Computed values

Within G0W0@ωB97X-D3(BJ)//ωB97X-D3(BJ), gaseous CH2FCN (name: fluoroacetonitrile) is found to have a vertical ionization energy from occupied level 7 (counted from the HOMO, degenerate levels as one) of 18.7 eV and a vertical ionization energy from occupied level 8 (counted from the HOMO, degenerate levels as one) of 19.5 eV.
gaseous ZrCpH (name: (cyclopentadienyl)hydridozirconium) was studied in G0W0@ωB97X-D3(BJ)//ωB97X-D3(BJ) (remark: not checked against measurements), where its vertical ionization energy from occupied level 7 (counted from the HOMO, degenerate levels as one) equals 13.5 eV, its vertical ionization energy from occupied level 8 (counted from the HOMO, degenerate levels as one) equals 13.8 eV, its vertical ionization energy from occupied level 9 (counted from the HOMO, degenerate levels as one) equals 14.0 eV, its vertical ionization energy from occupied level 10 (counted from the HOMO, degenerate levels as one) equals 14.2 eV, its vertical ionization energy from occupied level 11 (counted from the HOMO, degenerate levels as one) equals 17.9 eV and its vertical ionization energy from occupied level 12 (counted from the HOMO, degenerate levels as one) equals 18.4 eV.
Within G0W0@ωB97X-D3(BJ)//ωB97X-D3(BJ), gaseous Mn(CF3)(CO)4 (name: tetracarbonyl(trifluoromethyl)manganese) (remark: not checked against measurements) is found to have a vertical ionization energy from occupied level 7 (counted from the HOMO, degenerate levels as one) of 15.2 eV, a vertical ionization energy from occupied level 8 (counted from the HOMO, degenerate levels as one) of 15.3 eV, a vertical ionization energy from occupied level 9 (counted from the HOMO, degenerate levels as one) of 16.2 eV, a vertical ionization energy from occupied level 10 (counted from the HOMO, degenerate levels as one) of 16.2 eV, a vertical ionization energy from occupied level 11 (counted from the HOMO, degenerate levels as one) of 16.6 eV and a vertical ionization energy from occupied level 12 (counted from the HOMO, degenerate levels as one) of 17.0 eV.
gaseous CClI3 (name: chlorotriiodomethane) was studied in G0W0@ωB97X-D3(BJ)//ωB97X-D3(BJ), where its vertical ionization energy from occupied level 7 (counted from the HOMO, degenerate levels as one) equals 15.0 eV and its vertical ionization energy from occupied level 8 (counted from the HOMO, degenerate levels as one) equals 18.7 eV.
Within G0W0@ωB97X-D3(BJ)//ωB97X-D3(BJ), gaseous AsOF2 (name: difluorooxoarsenic) (remark: not checked against measurements) is found to have a vertical ionization energy from occupied level 7 (counted from the HOMO, degenerate levels as one) of 15.7 eV, a vertical ionization energy from occupied level 8 (counted from the HOMO, degenerate levels as one) of 16.1 eV, a vertical ionization energy from occupied level 9 (counted from the HOMO, degenerate levels as one) of 17.1 eV, a vertical ionization energy from occupied level 10 (counted from the HOMO, degenerate levels as one) of 17.3 eV, a vertical ionization energy from occupied level 11 (counted from the HOMO, degenerate levels as one) of 18.0 eV and a vertical ionization energy from occupied level 12 (counted from the HOMO, degenerate levels as one) of 21.3 eV.
Within G0W0@ωB97X-D3(BJ)//ωB97X-D3(BJ), gaseous GaMe(CF3) (name: methyl(trifluoromethyl)gallium) (remark: not checked against measurements) is found to have a vertical ionization energy from occupied level 7 (counted from the HOMO, degenerate levels as one) of 14.6 eV, a vertical ionization energy from occupied level 8 (counted from the HOMO, degenerate levels as one) of 14.7 eV, a vertical ionization energy from occupied level 9 (counted from the HOMO, degenerate levels as one) of 14.7 eV, a vertical ionization energy from occupied level 10 (counted from the HOMO, degenerate levels as one) of 15.3 eV, a vertical ionization energy from occupied level 11 (counted from the HOMO, degenerate levels as one) of 16.3 eV and a vertical ionization energy from occupied level 12 (counted from the HOMO, degenerate levels as one) of 18.8 eV.
Within G0W0@ωB97X-D3(BJ)//ωB97X-D3(BJ), gaseous AsMe2 (name: dimethylarsenic) (remark: not checked against measurements) is found to have a vertical ionization energy from occupied level 7 (counted from the HOMO, degenerate levels as one) of 17.2 eV, a vertical ionization energy from occupied level 8 (counted from the HOMO, degenerate levels as one) of 18.2 eV, a vertical ionization energy from occupied level 9 (counted from the HOMO, degenerate levels as one) of 22.3 eV and a vertical ionization energy from occupied level 10 (counted from the HOMO, degenerate levels as one) of 23.3 eV.
gaseous Re(O)Me (name: methyloxorhenium) was studied in G0W0@ωB97X-D3(BJ)//ωB97X-D3(BJ) (remark: not checked against measurements), where its vertical ionization energy from occupied level 7 (counted from the HOMO, degenerate levels as one) equals 13.3 eV, its vertical ionization energy from occupied level 8 (counted from the HOMO, degenerate levels as one) equals 13.4 eV, its vertical ionization energy from occupied level 9 (counted from the HOMO, degenerate levels as one) equals 13.9 eV, its vertical ionization energy from occupied level 10 (counted from the HOMO, degenerate levels as one) equals 13.9 eV, its vertical ionization energy from occupied level 11 (counted from the HOMO, degenerate levels as one) equals 14.8 eV and its vertical ionization energy from occupied level 12 (counted from the HOMO, degenerate levels as one) equals 15.0 eV.